Simulation summary

We ran r²SCAN ΔSCF on Se on O's site in InGaZnO4 in P2/m (Ga and Zn ordered in rows, charge 0, on the O site with 1 Ga at 1.94 Å and 3 In at 2.21 to 2.23 Å, atom: In with 5 O at 2.11 to 2.29 Å and 1 Se at 2.52 Å, 2.5 Å from the defect) (remark: such values missed their lab check, which had only other elements) and found that its core-level In 3d binding-energy shift (relative to the same site in the perfect crystal) is -0.01 eV, its core-level In 3d binding-energy shift (relative to the mean over In's sites in the perfect crystal) is 0.01 eV, its initial-state part of the In 3d shift (relative to the same site in the perfect crystal) is 0.17 eV and its final-state (screening) part of the In 3d shift (relative to the same site in the perfect crystal) is -0.18 eV.